| Compound | System | Theory | Remark | ΔE‡ (from the adsorbed state) [eV] |
|---|---|---|---|---|
| methylated amorphous SiO2 (a model of SiOCH), with 2.8 Si-CH3 and 1.4 OH per nm², carrying the product of O-H* + RuCpEt(CO)2 → O-RuEt(CO)2* + CpH | reaction RuEt(CO)2* + H2 → RuH(CO)2* + C2H6, 1.45 nm² cell | HSE06-D3(BJ)//r2SCAN+rVV10 | not checked against measurements; one patch of a glass that a learned potential made; the adsorbed molecule has a nearly broken bond; the slab may have a lower form | 0.11 |